DFT results

compound & symmetry & case & method & remark & result \\
\hline
AgAlS₂ & P3m1 & -0.5% [11-20] uniaxial strain & WC & - & strain-induced change in total energy 0.147 meV/atom; σ (uniaxial, tension positive) -0.517 GPa \\
CrFe₃Te₄ & P-43m & (001) plane strained biaxially by -3% & r²SCAN & doubtful & strain-induced change in total energy 2.617 meV/atom; average of the two in-plane principal stresses (tension taken as positive) -0.755 GPa \\
In₅AlP₄As₂ & P3m1 & (11-20) plane strained biaxially by +2% & GGA-PBEsol & - & strain-induced change in total energy 7.841 meV/atom; average of the two in-plane principal stresses (tension taken as positive) 2.334 GPa \\
CdGa₄Sb₄S & R3m & +1.6% [11-20] uniaxial strain & WC & - & strain-induced change in total energy 1.575 meV/atom; σ (uniaxial, tension positive) 1.139 GPa \\
K₂CdSiTe₄ & Fmm2 & +2.25% (010) biaxial strain, out-of-plane dimension fixed & PET-OMAD-S (machine-learned potential) & - & strain-induced change in total energy 4.282 meV/atom; average of the two in-plane principal stresses (tension taken as positive) 0.950 GPa \\
Co₅Ni₃ & Cmmm & uniaxial strain ∥ [100]: +2.25%, transverse dimensions constant & r²SCAN & doubtful & strain-induced change in total energy 3.659 meV/atom \\
hafnon (HfSiO₄) & - & -1% [001] uniaxial strain & HSE & - & strain-induced change in total energy 1.502 meV/atom; σ (uniaxial, tension positive) -4.352 GPa \\
OsReO₆ & - & atomically thin sheet, biaxially strained in plane by +1.6% & r²SCAN & doubtful: two programs disagree under PBEsol & strain-induced change in total energy 9.257 meV/atom \\
KNbO3 & Pm-3m & -0.5% uniaxial strain along [001] & r²SCAN+D3(BJ)-ATM & - & strain-induced change in total energy 0.410 meV/atom; σ (uniaxial, tension positive) -2.084 GPa \\
Cd₅OTe₄ & I-4m2 & -2.4% [001] uniaxial strain & SevenNet-0+D3(BJ) (machine-learned potential) & doubtful: it relaxed to a cell whose proportions differ from the given one's by over 8% & strain-induced change in total energy 0.863 meV/atom; σ (uniaxial, tension positive) -0.363 GPa \\
BaAs₂O₆ & C2/c & uniaxial strain ∥ [001]: +1.5%, transverse dimensions constant & SevenNet-0+D3(BJ) (machine-learned potential) & - & strain-induced change in total energy 1.377 meV/atom; σ (uniaxial, tension positive) 2.016 GPa \\
TaNbAs₂ & Imm2 & (001) plane strained biaxially by +2.4% & LDA & - & strain-induced change in total energy 19.71 meV/atom; average of the two in-plane principal stresses (tension taken as positive) 7.609 GPa \\
CuIr₇ & Fm-3m & (001) plane strained biaxially by -2% & r²SCAN & - & strain-induced change in total energy 18.26 meV/atom; average of the two in-plane principal stresses (tension taken as positive) -10.97 GPa \\
Hg₄STe₃ & P-43m & (001) plane strained biaxially by +0.75% & GAM & - & strain-induced change in total energy 0.266 meV/atom; average of the two in-plane principal stresses (tension taken as positive) 0.216 GPa \\
In4NP2As & Pm & -1% biaxial strain in the (100) plane & GFN1-xTB (tight binding) & - & strain-induced change in total energy 1.849 meV/atom; average of the two in-plane principal stresses (tension taken as positive) -1.164 GPa \\
MgPbSn₂Se₄ & P2/m & shear strain of +3.6% between the [100] and [010] directions & HSE & - & strain-induced change in total energy 4.156 meV/atom; tangential stress 1.030 GPa \\
monoclinic Ba₂BiTaO₆ & - & +0.75% [001] uniaxial strain & LDA & - & strain-induced change in total energy 0.483 meV/atom; σ (uniaxial, tension positive) 1.360 GPa \\
NaTaF₆ & Fm-3m & (111) plane strained biaxially by +2% & GGA-PBEsol & - & strain-induced change in total energy 0.866 meV/atom; average of the two in-plane principal stresses (tension taken as positive) 0.399 GPa \\
CoRuCuAl₂ & P4mm & shear strain of +3.6% between the [001] and [100] directions & PET-MAD-S 1.6 (machine-learned potential) & - & strain-induced change in total energy 6.487 meV/atom; tangential stress 4.718 GPa \\
B20 CrGe & P2₁3 & (001) plane strained biaxially by -1% & MACE-MPA-0 (machine-learned potential) & - & strain-induced change in total energy 2.512 meV/atom; average of the two in-plane principal stresses (tension taken as positive) -2.963 GPa \\
Pd & - & (111) plane strained biaxially by -0.75% & PET-MAD-S 1.6 (machine-learned potential) & - & strain-induced change in total energy 1.369 meV/atom; average of the two in-plane principal stresses (tension taken as positive) -2.081 GPa \\
Fe₅Si & P-3m1 & +1% (0001) biaxial strain, out-of-plane dimension fixed & GGA-PBEsol & - & strain-induced change in total energy 3.381 meV/atom; average of the two in-plane principal stresses (tension taken as positive) 5.413 GPa \\
Al5As4Sb & Imm2 & +3.6% biaxial strain in the (001) plane & LDA & - & strain-induced change in total energy 18.10 meV/atom; average of the two in-plane principal stresses (tension taken as positive) 3.313 GPa \\
CeY₃Rh₄P₄ & C2 & (001) plane strained biaxially by +1% & GGA-PBEsol & - & strain-induced change in total energy 2.449 meV/atom; average of the two in-plane principal stresses (tension taken as positive) 2.178 GPa \\
Ba₂SrIn₂As₄ & C2/m & (001) plane strained biaxially by +0.8% & r²SCAN & - & strain-induced change in total energy 0.921 meV/atom; average of the two in-plane principal stresses (tension taken as positive) 0.663 GPa \\
Sc4CoAg3 & P4/mmm & +3.6% uniaxial strain along [001], other dimensions held & PET-OMat-S (machine-learned potential) & - & strain-induced change in total energy 7.881 meV/atom; σ (uniaxial, tension positive) 3.480 GPa \\
Cs₂PbHgCl₆ & Fm-3m & uniaxial strain ∥ [111]: -3.6%, transverse dimensions constant & PET-MAD-S 1.6+D3(BJ) (machine-learned potential) & - & strain-induced change in total energy 5.619 meV/atom; σ (uniaxial, tension positive) -1.583 GPa \\
VNi₇ & Fm-3m & (001) plane strained biaxially by +3% & PET-OMat-S (machine-learned potential) & - & strain-induced change in total energy 12.75 meV/atom; average of the two in-plane principal stresses (tension taken as positive) 5.791 GPa \\
Sn₂Ge₅Se₃Te₄ & Cm & (100) plane strained biaxially by +2% & SevenNet-l3i5 (machine-learned potential) & - & strain-induced change in total energy 3.245 meV/atom; average of the two in-plane principal stresses (tension taken as positive) 0.872 GPa \\
Ta4AlW5 & P4/mmm & -2.4% biaxial strain in the (100) plane & MACE-MPA-0 (machine-learned potential) & - & strain-induced change in total energy 26.64 meV/atom; average of the two in-plane principal stresses (tension taken as positive) -10.93 GPa \\
Ba₂WCuO₆ & I4/mmm & (001) plane strained biaxially by +1% & SevenNet-0 (machine-learned potential) & - & strain-induced change in total energy 1.601 meV/atom; average of the two in-plane principal stresses (tension taken as positive) 1.722 GPa \\
RuIr & P-3m1 & (0001) plane strained biaxially by -3% & MACE-MPA-0 (machine-learned potential) & - & strain-induced change in total energy 73.28 meV/atom; average of the two in-plane principal stresses (tension taken as positive) -29.42 GPa \\